DFT results

According to B3LYP-D4/C-PCM, the third intermediate in the aqueous cleavage of the Si-O bond of SiF3-OSn(OH)3 (a cluster model of a silicate of Sn) by HF2⁻ (3 further explicit waters, etchant at 1 mol/L, associative path; at this point: adduct) has a Si–O distance to the leaving group of 1.828 Å. According to ωB97X-D3(BJ), the gas-phase protolysis Si(OCH3)4 + HCl → SiCl(OCH3)3 + CH3OH has a Si–O interatomic distance for the bond that reacts in the first reactant of 1.63 Å, a Si-O Mayer BO (reacting bond, reactant 1) of 1.21, a Si partial charge in the first reactant (Hirshfeld scheme) of 0.55 e, a length of the reacting H–Cl bond in the second reactant of 1.28 Å and a Mayer bond order (MBO) of the reactive H–Cl bond in the second reactant of 0.99. At the B3LYP-D4/C-PCM level, the fourth transition state in the aqueous cleavage of the Si-O bond of Si(NH2)2(OH)-OSiH3 (a cluster model of silicon oxynitride) by two HF (3 further explicit waters, etchant at 1 mol/L, its parts already together, associative path; at this point: H transfer) shows a Si–O distance to the leaving group of 1.848 Å and a magnitude of the imaginary vibrational frequency of 91 cm-1. According to B3LYP-D4/C-PCM, the first intermediate in the aqueous cleavage of the Si-O bond of Si(OH)3-OH by HF (4 further explicit waters, etchant at 1 mol/L, associative path; at this point: adduct) has a Si–O distance to the leaving group of 1.767 Å, a d(Si–F) of the new bond of 1.745 Å and a ∠(new ligand–central atom–leaving group) of 178 degrees.